First-principles data

* Nb$_{2}$Cr$_{3}$Si (P6$_{3}$/mmc), substitutional Ta impurity at the Nb site (TaNb), 25% Ta-doped: rSCAN D(E) averaged from about 0.4 eV below to about 0.4 eV above E$_{F}$ 0.519 states/eV per atom
* Ag$_{4}$AlGa$_{3}$Te$_{8}$ (Cm): DFT (PBEsol) D(E) averaged from about 0.4 eV below to about 0.4 eV above E$_{F}$ 0.137 states/eV per atom, formation energy referenced to the Pmn21 phases of AgAlTe$_{2}$ and AgGaTe$_{2}$ -0.053 meV per atom
* Ru$_{3}$CuAl$_{4}$ (P4/mmm), substitutional Zn impurity at the Al site (ZnAl), 25% Zn-doped: HSE06 hybrid DFT D(E) averaged from about 0.4 eV below to about 0.4 eV above E$_{F}$ 0.423 states/eV per atom
* beta-zirconium monosilicide (Cmcm), substitutional In impurity at the Zr site (InZr), 1-in-12 replacement: HSE06 hybrid DFT D(E) averaged from about 0.4 eV below to about 0.4 eV above E$_{F}$ 0.321 states/eV per atom
* BaMg$_{2}$AgSi (I4mm), neutral Ag vacancy (VAg), 25-atom supercell: DFT (PBEsol) D(E) averaged from about 0.4 eV below to about 0.4 eV above E$_{F}$ 0.468 states/eV per atom
* AgCu$_{2}$AlS$_{4}$ (I$\bar{4}$2m), substitutional Cd impurity at the Al site (CdAl), 1-in-4 replacement: DFT-LDA D(E) averaged from about 0.4 eV below to about 0.4 eV above E$_{F}$ 0.638 states/eV per atom
* Ca$_{3}$HfPd$_{4}$ (P4/mmm), neutral C interstitial (C$_\text{i}$), 32-atom supercell: LAK D(E) averaged from about 0.4 eV below to about 0.4 eV above E$_{F}$ 0.451 states/eV per atom
* WRh$_{3}$ (P6$_{3}$/mmc), substitutional Cu impurity at the W site (CuW), 1-in-6 replacement: vdW-DF2 D(E) averaged from about 0.4 eV below to about 0.4 eV above E$_{F}$ 0.844 states/eV per atom
* Hf$_{3}$Cr$_{3}$AsP$_{2}$ (P$\bar{6}$2m): MGGAC D(E) averaged from about 0.4 eV below to about 0.4 eV above E$_{F}$ 0.745 states/eV per atom
* TiVWFeCo$_{8}$ (Cm): DFT (PBEsol) D(E) averaged from about 0.4 eV below to about 0.4 eV above E$_{F}$ 1.214 states/eV per atom, formation energy referenced to the R3m phases of TiVWCo$_{9}$ and TiVWFe$_{9}$ 3.498 meV per atom
* TiAl$_{7}$ (P2/m): HISS D(E) averaged from about 0.4 eV below to about 0.4 eV above E$_{F}$ 0.356 states/eV per atom
* SrMg2Sn4 (P-1), neutral Mg vacancy, 28-atom cell: mTASK D(E) averaged from about 0.4 eV below to about 0.4 eV above E$_{F}$ 0.283 states/eV per atom
* Li$_{8}$NbO$_{6}$ (R$\bar{3}$), substitutional S impurity at the O site (SO), 16.7% S-doped: r2SCAN meta-GGA (remark: doubtful: a missing or small moment may come from starting with too little spin, or none) D(E) averaged from about 0.4 eV below to about 0.4 eV above E$_{F}$ 0.282 states/eV per atom
* HfNbTi$_{3}$C$_{5}$ (R3m), neutral H interstitial (H$_\text{i}$), 40-atom supercell: r2SCAN meta-GGA D(E) averaged from about 0.4 eV below to about 0.4 eV above E$_{F}$ 0.216 states/eV per atom
* HfNb$_{7}$C$_{6}$Si$_{2}$ (P3m1), substitutional W impurity at the Nb site (WNb) (site 5 of 7), 14.3% W-doped: HSE06 hybrid DFT D(E) averaged from about 0.4 eV below to about 0.4 eV above E$_{F}$ 0.289 states/eV per atom
* tetragonal dichromium boride: WC D(E) averaged from about 0.4 eV below to about 0.4 eV above E$_{F}$ 0.834 states/eV per atom
* Ti$_{4}$SnPN$_{2}$ (P$\bar{6}$m2): vdW-DF3-opt1 D(E) averaged from about 0.4 eV below to about 0.4 eV above E$_{F}$ 0.529 states/eV per atom
* PtPd$_{3}$Bi$_{8}$ (R$\bar{3}$), neutral Pt on the Bi site (PtBi) (next to 1 Bi and 3 Pd), 24-atom supercell: DFT (PBEsol) D(E) averaged from about 0.4 eV below to about 0.4 eV above E$_{F}$ 0.500 states/eV per atom
* Ir3Si (I4/mcm), Zn substituting for Si, 1 in 8: r2SCAN meta-GGA D(E) averaged from about 0.4 eV below to about 0.4 eV above E$_{F}$ 0.617 states/eV per atom
* MgRh$_{2}$PdB (P2/m), substitutional Au impurity at the Pd site (AuPd), 1-in-6 replacement: HSE06 hybrid DFT D(E) averaged from about 0.4 eV below to about 0.4 eV above E$_{F}$ 0.573 states/eV per atom
* Ta3In (P4/mmm): DFT (PBEsol) D(E) averaged from about 0.4 eV below to about 0.4 eV above E$_{F}$ 0.575 states/eV per atom
* SrRuIrSi$_{2}$ (I$\bar{4}$m2), substitutional Pt impurity at the Ru site (PtRu), 1-in-5 replacement: DFT-LDA D(E) averaged from about 0.4 eV below to about 0.4 eV above E$_{F}$ 0.350 states/eV per atom
* ordered Sn$_{0.2}$Ge$_{0.8}$ (I4$_{1}$/a): rev-vdW-DF2 D(E) averaged from about 0.4 eV below to about 0.4 eV above E$_{F}$ 0.047 states/eV per atom
* LaGaAl$_{3}$ (I4mm), neutral Al vacancy (VAl) (4-fold site), 45-atom supercell: HISS D(E) averaged from about 0.4 eV below to about 0.4 eV above E$_{F}$ 0.385 states/eV per atom